## a regular Si atom (as a self-trapping site) near the interface of SiO2 on Si3N4, 0.8 Å into the amorphous SiO2 from interface 2, at a site bonded to 1 N + 3 O
TASK results
remark: one site in one model; the same calculation in HSE06 missed its lab check
transition level above valence band of amorphous Si3N4 (0/-1): 4.24 eV